{"compound": "K2TaNbO6", "space_group": "Cm", "system": "+1% uniaxial strain along [001]", "method": "PBEsol", "remark": "without LO-TO splitting", "top zone-centre optical mode [cm-1]": 824}
{"compound": "Ti₃Ru₄Ni₂Al₃", "space_group": "P3m1", "method": "PET-OMat-S (machine-learned potential)", "Debye temperature ΘD from the average sound velocity [K]": 485.2}
{"compound": "stannite Cu₂HgGeS₄", "space_group": "I4̄2m", "system": "(100)-plane biaxial strain: -2%", "method": "LDA", "E(ε) − E(0) [meV per atom]": 4.142, "mean in-plane stress σ∥ (positive = tensile) [GPa]": -1.764}
{"compound": "PtNi2Ge4", "space_group": "R-3m", "system": "-1.2% biaxial strain in the (0001) plane", "method": "r2SCAN", "calculated electronic band gap [eV]": 0.00}